1. H2SO4 (C2/c), at 6 GPa: rVV10 (remark: without LO-TO splitting) top optical phonon 2910 cm-1
2. BaZnSi<sub>3</sub> (I4mm): MACE-MPA-0 (machine-learned potential) (remark: without LO-TO splitting) top optical phonon 294 cm-1
3. Ca<sub>2</sub>Mg<sub>2</sub>AsSe<sub>2</sub>Cl (Imm2): r2SCAN (remark: without LO-TO splitting) top optical phonon 288 cm-1
4. GeTi<sub>3</sub>C<sub>3</sub>Sn (Amm2): PET-MAD-S 1.6 (machine-learned potential) (remark: without LO-TO splitting) top optical phonon 607 cm-1